DFT results

MnNi2 (P-3m1)
functional: MEAM (force field)
remark: not the ground state; doubtful
lowest Γ-point phonon frequency excluding acoustic modes (imaginary reported as negative): 113.7 cm^-1

Hf4Cr2IrRh (P4/mmm)
functional: r²SCAN
electronic DOS in a window of about ±0.2 eV centered on the Fermi energy: 0.508 states/eV per atom
spin polarization around the Fermi energy: -61.56 %
largest local magnetic moment (spin contribution): 1.899 Bohr magnetons

Co3Cr (Pm-3m)
functional: BEEF-vdW
mean atomic volume: 10.6 A^3/atom

BiIn5Ag2Ni2 (P3m1), -3% biaxial strain in the (0001) plane
functional: r²SCAN
out-of-plane strain ε_⊥ for the (0001) orientation: 5.289 %